When the aqueous cleavage of the Si-O bond of SiF3-OSi(OH)3 (a cluster model of SiO2) by acid hydrolysis with H3O⁺ (6 further explicit waters, etchant at 1 mol/L, associative path) is calculated with ωB97M-V/C-PCM//B3LYP-D4 (remark: this method missed its lab check; no saddle was found, so a constrained structure stands in for it; probably too high, as the hydronium must stay beside the bond), the free energy of TS1 (Si–O formation with H transfer) relative to the isolated reactants at 25 °C is 39.9 kJ mol⁻¹.
We ran r2SCAN+rVV10 on the band of the antisymmetric Hf-O stretch of O bonded to three Hf and Si (one mode per cell) at the reacting site after the step O-H* + SiH3(NSi2H6) → O-SiH3* + disilazane on HfO2(-111) (monoclinic, hydroxylated, terminal OH 2.3/nm², bridging OH 2.3/nm²) (simulation cell of 1.3 nm²) (remark: not checked against measurements; the product may have lower forms; less sure, as it couples to atoms that were held) and found that its IR band intensity per simulation cell (electric field along the surface normal) is 2.1 km/mol.